{"formula": "a-HfO₂ with an OH site density of 6.7 sites/nm²", "case": "reaction O-H* + Hf(MeCp)2Me2 → O-Hf(MeCp)Me2* + MeCpH (Hf(MeCp)2Me2 = dimethylbis(methylcyclopentadienyl)hafnium) at a full inhibitor layer of aniline (bound by aniline + OH* → C6H6N* + H2O; 4.2 per nm²), 1.19 nm² cell", "xc": "HSE06-D3(BJ)//r²SCAN+rVV10", "remark": "not checked against measurements; from a constrained structure, not a true saddle; one patch of a glass that a learned potential made", "TS energy relative to separated reactants [eV]": 5.99, "shift of the transition-state energy by the inhibitor, inhibited less uninhibited surface, each at its best site [eV]": 6.15}
{"formula": "a-SiO₂ with an OH site density of 4.1 sites/nm²", "case": "reaction O-[C3H9Si]* + MoCp2H2 → O-MoH(C5H5)2* + [C3H9Si]H (MoCp2H2 = bis(cyclopentadienyl)dihydridomolybdenum) at a full inhibitor layer of (dimethylamino)trimethylsilane (bound by SiMe3(NMe2) + H* → SiC3H9* + C2H7N; 2.8 per nm²), less one molecule per cell,, 1.45 nm² cell", "xc": "rev-vdW-DF2//r²SCAN+rVV10", "remark": "not checked against measurements; from a constrained structure, not a true saddle; one patch of a glass that a learned potential made; the slab has a lower form", "TS energy relative to separated reactants [eV]": 2.58, "reaction barrier from the adsorbed state [eV]": 3.25}